## the aqueous cleavage of the Si-O bond of Si(OH)3-OSiF3 (a cluster model of SiO2) by water (helped by H3PO4), 3 further explicit waters, etchant at 1 mol/L, associative path
LC-ωPBE-D3(BJ)/SMD//B3LYP-D4 results
remark: this method missed its lab check
free energy of activation ΔG_act (25 °C, max. rise from reactants or any prior minimum): 80.5 kJ/mol
log10 of the pseudo-first-order Eyring rate constant per bond in s⁻¹ at 25 °C and 1 mol/L etchant: -1.3

## Mo substituting for B in free-standing single-layer h-BN
dielectric-dependent range-separated hybrid r²SCAN results
remark: the electrons may not be bound; such values missed their lab check
acceptor level (0/-) above E_v: 6.33 eV
(0/-1) charge transition level relative to the vacuum level: -1.51 eV

## wurtzite Al0.67Sc0.33N doped with 4.17% In on the cation sites, relaxed lattice parameters and positions (zero stress), one Al30Sc16In2N48 SQS, no configurational averaging
HSE06 results
piezoelectrically stiffened longitudinal sound velocity along the c axis: 8.51 km/s

## gas-phase dissociation MoCl5(NHtBu)⁺ (rearranged) → MoCl5 + NHtBu⁺ (rearranged)
ωB97M-V//ωB97X-D3(BJ) results
remark: not checked against measurements; the ion is at best metastable
0 K dissociation energy: -1.77 eV

## bare Ag(111) surface, ordered monolayer of the phosphonic acid C4H11O3P (R-PO(OH)2 → RPO3H* + ½ H2, R = butyl), surface density 4.63 molecules per nm², 1 in each cell
rev-vdW-DF2 results
remark: this kind of calculation missed its lab check
adlayer thickness from the outermost atom of the uncoated surface to that of the adsorbates, disregarding hydrogen: 7.2 angstrom

## α-cristobalite SiO2 (101) with silanol number α_OH = 4.9 nm⁻² (single silanols), adsorbed product of the step Zr-O-H* + HfCl4 → Zr-O-HfCl3* + HCl (earlier: ZrCl4 binds at O-H and loses Cl as HCl, then H2O replaces the grafted group's Cl with OH, releasing HCl (three times)), coverage = 0.61/nm2
r²SCAN on r²SCAN+rVV10 geometries results
remark: the product may have lower forms
adsorbate-induced vacuum level shift relative to the adsorbate-free surface: -0.05 eV

## gas-phase dissociation SbCl2(NMe2) → SbCl(NMe2) + Cl
B2GP-PLYP-D3(BJ)//ωB97X-D3(BJ) results
remark: not checked against measurements
BDE at 0 K: 3.47 eV

## polar orthorhombic (Pca21) HfO2 with Al on 6.25% of the cation sites and compensating vacancies on 1.56% of the O sites, (111) film, 0% biaxial strain, Hf30Al2O63 SQS cell, homogeneous polarization switching with polar and spacer layers interchanged
r²SCAN+rVV10 results
remark: another path to the same state is lower
transition-state volume per cation: 34.21 Å3
calculated energy band gap (at the transition state): 4.27 eV